bare Si(001)-2×1, band of the bend of SiH bonded to Ge and two Si (2 modes per cell) at the reacting site after the step SiH2Cl2(g) → SiHCl2* + H* (at the two atoms of one dimer (bare Si and bare Ge)), computational cell 2.4 nm² in area by DFT-PBEsol (remark: not checked against measurements; the product may have lower forms; rough, from few k-points) -> total in-plane IR intensity per cell (both components added) 550 km/mol
gas-phase reaction BiH2(NEtMe) → BiH2 + NEtMe by ωB97M(2)//PBE0-D3(BJ) (remark: not checked against measurements) -> bond dissociation enthalpy (BDE) at 298 K 170.8 kJ mol⁻¹
bare Ru(0001), C atom (in C4H11OSi; bonded to 3 H and Si, and to Ru of the surface) of reacted SiMe3(OEt) (split into C4H11OSi (on Ru) and CH3 (on Ru)), coverage 0.99 per nm² by r2SCAN on r2SCAN+rVV10 geometries (remark: other products may be lower) -> net Bader charge of the carbon atom in the ground state -0.76 e, Bader charge on core-ionised C, counting the hole's positive charge -1.37 e, ΔN_Bader of the adsorbate (core-hole state minus ground state, overestimates charge transfer) 0.63
InGaZnO₄ in a low-density amorphous state at 5.24 g/cm³, O atom (neighbours Ga at 1.81 Å (which has 3 O), Ga at 1.94 Å (5 O), In at 2.11 Å (5 O); 4.58 Å from the defect) at an O vacancy holding one H (charge 0; as H on metal; the missing O was bonded to 1 In and 2 Zn; nearest metals Zn at 1.9 Å, In at 2.4 Å, Zn at 2.9 Å, Ga at 3.1 Å and Ga at 3.4 Å) by LAK on r2SCAN geometries (remark: not checked against measurements; a learned potential made the glass; the structure isn't a minimum in HSE06; this form is never the stable one in HSE06) -> ¹⁷O isotropic hyperfine coupling constant -31.8 MHz, smallest-magnitude principal component of the oxygen-17 hyperfine interaction -21.0 MHz, oxygen-17 principal hyperfine parameter A of intermediate magnitude -21.3 MHz, ¹⁷O hyperfine tensor eigenvalue of greatest magnitude -53.2 MHz
isolated Cr⁰–Pb⁰ atom pair, lowest-energy spin-unrestricted solution found by scalar-relativistic ωB97M-V (remark: unlike r2SCAN's) -> net number of unpaired electrons at 1.2 Å 0.00, net number of unpaired electrons at 1.3 Å 2, net number of unpaired electrons at 1.4 Å 2, net number of unpaired electrons at 1.5 Å 2
cyclic CH(CH₃)CH₂CH₂CH₂CH₂CH₂ adsorbed on the Mo(110) surface by RPBE//rev-vdW-DF2 (remark: the same calculation in rev-vdW-DF2 missed its lab check) -> ΔE_ads (negative for stable adsorption) 0.38 eV, formation energy relative to CH₄(g) and H₂(g) 5.84 eV
CpH adsorbed on Ni-terminated δ-Ni2Si(100) (axes b < a < c) by optB88-vdW//rev-vdW-DF2 (remark: the same calculation in rev-vdW-DF2 missed its lab check on binding energies) -> adsorption Gibbs free energy ΔG_ads(T, p) at T = 200 °C and p = 10 Pa, harmonic approximation -0.69 eV, adsorption Gibbs free energy ΔG_ads(T, p) at T = 300 °C and p = 10 Pa, harmonic approximation -0.41 eV, adsorption Gibbs free energy ΔG_ads(T, p) at T = 400 °C and p = 10 Pa, harmonic approximation -0.14 eV
the gas-phase dissociative ionization e⁻ + CF3CHFCHF2 → CF3CHF⁺ + CHF2 + 2 e⁻, parent molecule: 1,1,1,2,3,3-hexafluoropropane by r2SCAN-D4//ωB97X-D3(BJ) -> thermochemical threshold at 0 K 13.26 eV
SiBrI + F⁺ + 2e⁻ channel in the electron ionization of gas-phase SiFBrI by r2SCAN-D4//ωB97X-D3(BJ) (remark: not checked against measurements) -> thermochemical threshold at 0 K 22.42 eV
polar orthorhombic HfO₂ (space group Pca2_1) with 12.5% of the cations replaced by Gd and 12.5% by Ta, fully relaxed, one Hf₂₄Gd₄Ta₄O₆₄ special quasirandom structure (SQS), single-domain, x_1 along the long axis and x_3 along P, with P referenced to fluorite by DFT-r2SCAN (remark: not checked against measurements) -> stress-form piezoelectric constant (e33) -1.63 C/m², stress-form piezoelectric constant (e31) -2.37 C/m², stress-form piezoelectric constant (e32) -1.67 C/m², stress-form piezoelectric constant (e15) -0.37 C/m², stress-form piezoelectric constant (e24) 0.71 C/m²
α-cristobalite SiO2(101) with 4.9 single silanols per nm², etch step (*CH2)(*O)2SiF + HF(g) + NH3(g) → (*CH2)(*O)SiF2 + *OH + NH3(g) (HF breaking the Si-O back bond, with NH3 as the proton's relay; CH2 in place of one of the site's O neighbours), 1.63 nm² cell by RPBE//r2SCAN+rVV10 (remark: not checked against measurements; a better way to the gas may need less) -> desorption energy E_des of the volatile product 0.16 eV
Si dangling bond backed by two O and one Si near the SiO₂/Si(111) interface, depth in a-SiO₂ = 1.4 Å, relative to interface 1 by HISS (remark: one site in one model; the same calculation in HSE06 missed its lab check) -> effective correlation energy U_eff at charge state 0 1.23 eV
gas-phase reaction Rh(allyl)(CO)3 → Rh(allyl)(CO)2 + CO by CCSD(T)//PBE0-D3(BJ) (remark: not checked against measurements) -> bond dissociation enthalpy (BDE) at 298 K 40.4 kJ mol⁻¹
a-HfO₂ with an OH site density of 6.7 sites/nm², reaction O-H* + MoCl5 → O-MoCl4* + HCl at a full inhibitor layer of 3-hexyne (bound by hexyne + H* → C6H11*; 2.5 per nm²), less one molecule per cell,, 1.19 nm² of surface per supercell by optB88-vdW//r2SCAN+rVV10 (remark: not checked against measurements; one patch of a glass that a learned potential made) -> reaction energy between isolated reactants and isolated products -1.38 eV
TS(Ti(CH₃)Cl₃ + SiH₄ → Ti(SiH₃)(CH₃)Cl₂ + HCl, gas-phase silylation), via the spin-singlet route by ωB97X-D3(BJ) -> Ti···Cl separation in the bond undergoing cleavage 2.53 Å, MBO of the breaking Ti–Cl bond 0.54, H···Si separation in the bond undergoing cleavage 2.03 Å, MBO of the breaking H–Si bond 0.15, r_Ti–Si (forming bond) 2.61 Å, BO_Mayer(Ti–Si) of the forming bond 0.78
titanium nitride in Fm3̄m, interstitial I, energetically most favorable site, I dislodges N and takes its place, 6 Ti and 13 N around I, host N moved off regular sites by DFT-r2SCAN -> QTAIM atomic charge q(I) -0.55 e, iodine atomic volume V from Bader partitioning 20.0 Å³
titanium monosulfide in P6̄m2, r2SCAN lattice parameters and atomic positions by LAK + Boltzmann transport with a constant mean free path (remark: the same calculation in r2SCAN missed its lab check; a component's sign depends on the scattering that is assumed) -> ordinary low-field Hall coefficient RH for B ∥ a at 295 K (negative for electrons) 48.4 ×10⁻¹⁰ m³/C, low-field ordinary Hall coefficient RH at 295 K for B ∥ c 2.41 ×10⁻¹⁰ m³/C, 295 K ordinary Hall coeff. (low field, avg. over directions, − for electrons, + for holes) 33.1 ×10⁻¹⁰ m³/C
tungsten in Im3̄m, Zr_W at the (112) CTB by DFT-r2SCAN (remark: not checked against measurements) -> E_seg at the site nearest the fault plane, negative for binding -0.113 eV
gaseous CrBr4⁺, doublet, cation of: chromium tetrabromide by B2GP-PLYP-D3(BJ)//ωB97X-D3(BJ) (remark: a ground state's spin is unsure; spin-contaminated) -> Eel(quartet) − Eel(doublet) 1.15 eV
atomic Cl adsorbed on AlN(0001), with NH2 on three in four of the top Al atoms and NH3 on the rest, coverage 1.00 per nm² by r2SCAN+rVV10 (remark: not checked against measurements; the slab has an unscreened polarization field) -> binding energy to the surface (negative if bound) -1.35 eV, energy of adsorption from half an isolated Cl₂ molecule -0.05 eV
amorphous mixed oxide of indium, gallium and zinc in the atomic proportions 10:1:1, O atom (bonded to 4 In; 3.92 Å from the defect) at an O vacancy holding one H (charge -1; as H on metal; the missing O was bonded to 3 In; nearest metals In at 2.1 Å, In at 2.2 Å, In at 2.4 Å, Ga at 2.9 Å and In at 3.5 Å) by DFT-r2SCAN (remark: such values missed their lab check; a learned potential made the glass; it may ionize in a larger cell; metals trap two of the electrons, and in HSE06 such forms are almost never as stable as charge +1; includes a lasting rearrangement of the glass) -> NQCC C_Q for ¹⁷O 1.91 MHz, EFG asymmetry parameter η 0.87
amorphous Si3N4 with 4.3 F and 4.3 NH per nm², etch step (*N)2SiF2 + HF(g) + HF(g) → (*N)SiF3 + *NH + HF(g) (HF breaking the Si-N back bond, with a second HF as the proton's relay; once the site has reacted with 1 HF), at the Si that starts bonded to F at 1.58, F at 1.58, N at 1.72 and N at 1.74 Å, whose 1.72 Å bond breaks, 1.16 nm² cell by HSE06-D3(BJ)//r2SCAN+rVV10 (remark: its edge-sharing tetrahedra may be unusually reactive; one patch of a glass that a learned potential made; one site of one small amorphous model; the surface is metastable, as it has a lower form) -> calculated Eg (thin slab with surface states, after the step, any gaseous product desorbed) 5.07 eV, E_HOMO − E_vac of the slab (after the step, any gaseous product desorbed) -6.74 eV, E_LUMO − E_vac of the slab (after the step, any gaseous product desorbed) -1.66 eV
Al at the Σ9 (114)[11̄0] symmetric tilt grain boundary in fcc Cu, solute in place of Cu, solute density per area 0.92 nm⁻² by DFT-r2SCAN (remark: a lower structure may exist) -> closest Al-Cu approach 2.55 Å, net Bader charge of the Al solute atom 1.46 e, segregation-induced normal expansion of the grain boundary, relative to the undecorated boundary 0.02 Å
Pd₂Al₃ in P3̄m1, O substituting for Pd in an off-center position by DFT-r2SCAN (remark: not checked against measurements) -> formation energy above that of the most favorable O site, at the Pd-rich extreme where the formation energy of a native defect falls to zero 0.00 eV, formation energy above that of the most favorable O site, at the Al-rich extreme where the formation energy of a native defect falls to zero 0.00 eV, ΔEf relative to the most stable O site (midpoint chemical potentials) 0.00 eV
pristine RuAl (110) facet, Ru atom (bonded to 7 C, and to 2 Al and 2 Ru of the surface) of intact adsorbed Ru(EtCp)2, surface coverage 1.00 nm⁻² by RPBE ΔSCF on r2SCAN+rVV10 geometries (remark: its lab check passed, but had no case like this; partly dissociated, with a bond stretched by over 18%; its calibration, in a metal, may not carry over; at best metastable, as a reacted form is lower; less sure for a transition metal in a compound) -> Ru 3d5/2 binding energy (referenced to the Fermi level, calibrated to one measured line) 279.67 eV
near-interfacial V_O in an amorphous HfO₂/InGaZnO₄ bilayer, both layers amorphous, 0.0 Å from interface 1 in a-HfO₂, coordinated by 2 Hf, 1 In and 1 Zn by TASK (remark: one site in one model; a metastable level in HSE06; includes a wider rearrangement of the stack; not converged with the cell's size; the same calculation in HSE06 missed its lab check) -> thermodynamic charge-state transition energy (+1/0) measured from the valence band top of amorphous InGaZnO₄ 2.00 eV
interstitial H in the near-interface region of a pseudomorphic Al₀.₂₅Ga₀.₇₅N/GaN(0001) heterostructure, 5.2 Å into the Al0.25Ga0.75N from interface 2, the N face, (000-1), of GaN against Al0.25Ga0.75N, bonded to 1 Ga + 1 N at charge +1, bonded to 3 Ga at charge -1 by TASK (remark: one site in one model; shallow levels aren't counted) -> charge state with minimum formation energy at the GaN VBM 1 e, thermodynamically stable charge state at EF = E_CBM in GaN -1 e
tetragonal P42/nmc ZrO₂ with Ce substituting 12.5% of the cations, on a (001) polar-phase template at 0% epitaxial strain, in its own energetically favored orientation, one Zr₂₈Ce₄O₆₄ quasirandom configuration by DFT-r2SCAN (remark: the same calculation in r2SCAN+rVV10 missed its lab check) -> ⟨ε^S⟩, static relative permittivity 59.3, clamped out-of-plane static dielectric constant with the c axis lying in the film plane 78.1, minimum principal static dielectric constant (clamped, constant strain) 20.1, middle principal static relative permittivity at fixed strain 76.9, largest principal static relative permittivity ε^S 80.8
elementary step Al(CH₃CH(CH₂)CH₃)Cl* → Cl* + Al(CH₃CH(CH₂)CH₃)* on the Al/Co termination of CoAl(110) by rev-vdW-DF2 (remark: this method puts whole depositions too far uphill) -> ΔE_rxn (species adsorbed separately) -0.22 eV
gas-phase reaction TaEt5 + NH3 → TaEt4(NH2) + C2H6 by r2SCAN-D4//PBE0-D3(BJ) (remark: not checked against measurements; the barrier from the reactants' complex may be much higher) -> apparent enthalpy barrier of the single step at 298 K, relative to infinitely separated reactants 29.5 kJ mol⁻¹
H interstitial in an amorphous Ga-Zn mixed oxide (Ga:Zn = 1:1 by moles of metal), model 2 (162 atoms/cell), Fermi level at EC, reservoir ½H₂ by DFT-HSE06 (remark: a learned potential made the glass; not checked against measurements; corrected for the glass's own relaxation) -> ΔEf of the most stable configuration among the sites, q = +1 -0.41 eV
gas-phase reaction Ti(NH2)3(NMe2) → Ti(NH2)2(NMe2) + NH2 by a collision-limit estimate on ωB97M(2)//PBE0-D3(BJ) (remark: not checked against measurements) -> log10 of an upper bound on the high-pressure rate constant in s⁻¹ at 200 °C -22.2, log10 of an upper bound on the high-pressure rate constant in s⁻¹ at 300 °C -15.2, log10 of an upper bound on the high-pressure rate constant in s⁻¹ at 400 °C -10.3